Simulation summary

1. La8CoRh2Pt (P2/m): r2SCAN magnetisation 0.003 T, spin polarisation at Fermi level -7 %